Simulation summary

formula & symmetry & method & real permittivity ε′ at 633 nm & absorptive part ε$_2$ of the complex permittivity for 633 nm light \\
\hline
SrIr$_3$ intermetallic & No. 166 & r2SCAN & -8.3 & 31 \\
EuCu$_2$Ga$_3$ intermetallic & No. 191 & r2SCAN & -12 & 27 \\